monoclinic Ga4AlAs5 (No. 8) was studied in MACE-MPA-0 (machine-learned potential), where its Debye temperature derived from elastic moduli equals 307.4 K. As measured, GeS2 (phase not stated) has a band gap of 3.4 eV. tetragonal GeS2 (No. 137) was studied in RS-DDH, where its computed VBM–CBM gap equals 2.48 eV. Within HISS, orthorhombic Ca2SnTe3 (No. 71) is found to have an effective mass of electrons of 0.13 m_0. Br substituting for S (site 3 of 3) in Cd6S5Se (P2/m) (1 in 10) was studied in DFT-HSE06 (remark: doubtful: it includes the strain energy of another functional's geometry), where its ΔE_sub equals 0.02 eV. The (11-20) surface of CsReF6 (R-3) (8.0 Å film) was studied in DFT-PBEsol, where its average nearest-neighbor distance ⟨d_NN⟩ equals 2.041 Å, its z_max − z_min of the slab's atomic positions equals 6.795 Å and its shortest nearest-neighbor distance equals 1.866 Å. Within r²SCAN+D3(BJ), the (11-20) surface plane of rhombohedral FrKCl2 (No. 166) (9.3-Å-thick slab) is found to have an electron affinity χ of 1.07 eV. monoclinic Co8PdPtNi4 (No. 6) was studied in PET-OMat-S (machine-learned potential), where its ΔH_f equals 0.05 eV/atom. The (1 0 0) surface plane of orthorhombic MgHg2S3 (No. 36) (12.3-Å-thick slab) was studied in SevenNet-0 (machine-learned potential), where its γ_surf equals 0.12 J m-2. In3Zn2Ga10P15 (P1) (far pair) was studied in r²SCAN+D3(BJ) (remark: doubtful), where its pair interaction energy E_int (negative values indicate attraction) equals 0.028 eV. Within HSE03+SOC, the (11-20) surface plane of trigonal TiNbMo (No. 156) (8.9-Å-thick slab) is found to have a work function φ of 4.50 eV. Within SevenNet-l3i5 (machine-learned potential), N(S) (next to 1 Mg and 3 Ti) in rhombohedral Mg2ScTi3S8 (No. 166) (substitution level 1/16) is found to have a ΔE_sub of 0.69 eV. rhombohedral Y4Ir2Pd (No. 166) was studied in DFT-r2SCAN, where its density of states N(E) averaged over approximately E_F ± 0.4 eV equals 0.484 states/eV per atom. Within DFT-PBEsol, monoclinic Au2Rh2Ge2Se7S (No. 8) is found to have a volume of 20.9 Å^3/atom. Sn(Sb) in a sheet of Bi2Sb2Ga2Te9 (substitution level 1/4) was studied in DFT-PBEsol, where its work function φ equals 4.81 eV. The (3 1 1) surface plane of cubic Pd3In (No. 221) (6.0-Å-thick slab) was studied in DFT-PBEsol, where its computed VBM–CBM gap equals 0.00 eV. Within DD-RSH-CAM, K2NaCuF6 (Fm-3m) (remark: not the ground state) is found to have a maximum site-projected spin moment of 1.515 μ_B.